{"compound": "tetragonal calcium manganese phosphide (CaMn2P2)", "space_group": "#139", "system": "FM", "method": "r²SCAN", "total magnetic moment per atom [μ_B/atom]": 1.0}
{"compound": "cubic TiCo7 intermetallic", "space_group": "#225", "system": "biaxially strained by -2.25% in the (001) plane", "method": "r²SCAN", "remark": "doubtful", "total magnetic moment per atom [μ_B/atom]": 1.3}
{"compound": "orthorhombic EuCd2 intermetallic", "space_group": "#74", "method": "r²SCAN", "total magnetic moment per atom [μ_B/atom]": 2.3}
{"compound": "VPt2S2Se4", "space_group": "P-3m1", "system": "spins alternating (10-10) planes", "method": "rev-vdW-DF2", "total magnetic moment per atom [μ_B/atom]": 0.0}
{"compound": "rhombohedral manganese nickel telluride (MnNiTe)", "space_group": "#160", "system": "in the MnPdTe lattice", "method": "PBEsol", "total magnetic moment per atom [μ_B/atom]": 0.0}
{"compound": "tetragonal LaMn2GeSi", "space_group": "#107", "system": "biaxially strained by +0.5% in the (001) plane", "method": "PBEsol", "total magnetic moment per atom [μ_B/atom]": 0.7}
{"compound": "tetragonal Fe2Ru9Cu intermetallic", "space_group": "#123", "method": "mTASK", "remark": "doubtful", "total magnetic moment per atom [μ_B/atom]": 0.1}
{"compound": "tetragonal EuAgGa3 intermetallic", "space_group": "#107", "method": "r²SCAN", "remark": "not the ground state", "total magnetic moment per atom [μ_B/atom]": 1.4}
{"compound": "orthorhombic K2CuC2O6", "space_group": "#43", "system": "at 6 GPa", "method": "AM05", "total magnetic moment per atom [μ_B/atom]": 0.1}
{"compound": "rhombohedral iron cobalt silicide (Fe3CoSi4)", "space_group": "#146", "system": "biaxially strained by +1.2% in the (0001) plane", "method": "HSE06", "total magnetic moment per atom [μ_B/atom]": 0.6}
{"compound": "Zr2Mn6B", "space_group": "Fm-3m", "system": "spins 120° order", "method": "WC", "total magnetic moment per atom [μ_B/atom]": 0.0}
{"compound": "Fe8Li3ZnGe4", "space_group": "I4/mmm", "method": "HSE06", "remark": "doubtful: the cell isn't fully relaxed", "total magnetic moment per atom [μ_B/atom]": 1.5}
{"compound": "UNBr", "space_group": "P4/nmm", "method": "r²SCAN+D3(BJ)", "total magnetic moment per atom [μ_B/atom]": 0.7}
{"compound": "monoclinic C2CuN2Se2", "space_group": "#12", "system": "at 1 GPa", "method": "LDA", "remark": "doubtful", "total magnetic moment per atom [μ_B/atom]": 0.0}
{"compound": "cubic Ru5Ni3 intermetallic", "space_group": "#229", "method": "HSE06", "total magnetic moment per atom [μ_B/atom]": 0.4}
{"compound": "tetragonal Mg4MnSe4Te", "space_group": "#82", "method": "PBEsol0", "total magnetic moment per atom [μ_B/atom]": 0.5}